Simulation summary

[PBEsol+SOC] calcium orthostannate (Ca2SnO4) (Pbam), point defect Cu_Ca, 1 in every 8 substituted: total spin moment per cell = 0.997 μB, maximum spin magnetic moment on a single atom = 0.566 μB, largest magnitude of the atomic orbital moment μ_L = 0.035 μB
[HSE06] CaSn2O4 (Imma), point defect Na_Ca, 25% Na substitution (remark: doubtful: a missing or small moment may come from starting with too little spin, or none): calculated widest DOS gap near the Fermi level E_F = 2.114 eV, calculated occupied-unoccupied gap = 0.000 eV
[vdW-DF-C09] CaMg3La2Pt4 (C222): near-Fermi-level density of states (DOS, window half-width ≈ 0.4 eV) = 0.525 states/eV per atom
[vdW-DF2] MnFe2ZnN (P4/mmm), neutral N vacancy, 30-atom cell, from the pure elements (remark: doubtful: it includes the strain energy of another functional's geometry): defect formation energy = 0.5 eV